Simulation summary

r2SCAN+rVV10 predicts that tricarbonyl(trimethylenemethane)ruthenium adsorbed on a full inhibitor layer of aniline (bound by aniline + OH* → C6H6N* + H2O; 4.3 per nm²), less one molecule per cell, on a-InGaZnO4 (6.9 OH/nm²) (1.16 nm² periodic slab model) (remark: one patch of a glass that a learned potential made; the slab has a lower form) has a shortest O–Zn distance between the molecule and the surface (O in the molecule, Zn in the surface) of 3.04 Å, a height of the precursor Ru atom above the topmost heavy atom of the undisturbed layer of 0.2 Å and a Q_Bader(adsorbate) of -0.04 e.